When UAsS (100) [P4/nmm] (film thickness 7.6 Å) is calculated with DFT-LDA, the magnetic moment per atom is 0.63 Bohr magnetons per atom. When NiFe (100) [P4/nmm] (film thickness 7.3 Å) is calculated with vdW-DF-cx, the magnetic moment per atom is 1.66 Bohr magnetons per atom. We ran DFT (PBEsol) on PtZn5Co3 [Imm2] and found that its magnetic moment per atom is 0.31 Bohr magnetons per atom. When EuGa$_4$ (100) [I4/mmm] (film thickness 8.6 Å) is calculated with r2SCAN meta-GGA, the magnetic moment per atom is 1.40 Bohr magnetons per atom. When the (10-10) surface of PrAgPb [P63mc] (8.4 Å film) is calculated with DFT (PBEsol) (remark: not the ground state), the magnetic moment per atom is 0.77 Bohr magnetons per atom. We ran r2SCAN+rVV10 on CrCu$_8$ (100) [I4/mmm] (film thickness 7.6 Å) and found that its magnetic moment per atom is 0.45 Bohr magnetons per atom. We ran r2SCAN meta-GGA on a slab cut parallel to the (001) plane of CoNi$_2$ (≈12-Å-thick layer, film plane {111} in the underlying cubic frame, outermost Ni exchanged for Cu) and found that its magnetic moment per atom is 0.92 Bohr magnetons per atom. When LaCo$_2$AsN (100) [Cmcm] (film thickness 3.7 Å) is calculated with WC, the magnetic moment per atom is 0.29 Bohr magnetons per atom. We ran WC on FeCo$_5$Ni$_2$ [I4/mmm] and found that its magnetic moment per atom is 1.52 Bohr magnetons per atom. When the (10-11) surface of Y2Ni2Se [R-3m] (13.4 Å film) is calculated with r2SCAN+rVV10, the magnetic moment per atom is 0.08 Bohr magnetons per atom. When FeCoNi$_3$ (010) [Cmcm] (film thickness 17.3 Å) is calculated with DFT-LDA, the magnetic moment per atom is 1.24 Bohr magnetons per atom. When Ca4FeMnNiC5 [Cm] is calculated with MGGAC, the magnetic moment per atom is 0.37 Bohr magnetons per atom. When MnPd4Zn3 [Pmmm] is calculated with DFT (PBEsol), the magnetic moment per atom is 0.57 Bohr magnetons per atom. We ran PBEsol+SOC on an atomically thin sheet of MnPdTe$_2$ [R3m] (thickness 1 layer) and found that its magnetic moment per atom is 0.91 Bohr magnetons per atom. We ran r2SCAN meta-GGA on FePt$_3$ (10$\bar{1}$1) [P6$_3$/mmc] (film thickness 9.7 Å) and found that its magnetic moment per atom is 1.15 Bohr magnetons per atom. When an atomically thin sheet of vanadium ditelluride (VTe$_2$) [R3m] (3 layers thick) is calculated with vdW-DF2, the magnetic moment per atom is 0.32 Bohr magnetons per atom.